First-principles data

According to PBEsol on HSE06 geometries, gallium on the nitrogen site in gallium nitride (charge +1, spin 3/2, about C3v symmetry, nucleus: Ga with 4 N at 1.92 to 1.95 Å, 4.99 Å from the atom with the most spin, mean of 6 alike) has a CQ(⁶⁹Ga) of -7.52 MHz and a ∫(ρ↑ − ρ↓) dV over the atom's Voronoi cell of 0.010 electrons. According to HSE, a chromium substitutional on gallium in β-gallium oxide (charge +1, spin 1, on the Ga site with 6 O at a mean 2.00 Å, about Cs symmetry, nucleus: Ga with 6 O at 1.93 to 2.12 Å, 3.14 Å from the atom with the most spin, mean of 2 alike) has a CQ(⁶⁹Ga) of 10.4 MHz, an electric field gradient asymmetry parameter of 0.66, a ∫(ρ↑ − ρ↓) dV over the atom's Voronoi cell of 0.002 electrons, an integrated s spin density inside the atomic PAW sphere of 0.002 electrons and a site-projected net spin of p character (PAW sphere) of 0.001 electrons. According to PBEsol on HSE06 geometries, a complex of zinc on the gallium site and zinc on the gallium site in monoclinic IGZO (P2/m, no. 10) (Ga and Zn ordered in rows, charge -1, spin 1/2, about Cs symmetry, nucleus: Ga with 5 O at 1.88 to 2.03 Å, 4.0 Å from the atom with the most spin, mean of 2 alike) has a CQ(⁶⁹Ga) of -3.16 MHz and a ∫(ρ↑ − ρ↓) dV over the atom's Voronoi cell of 0.000 electrons.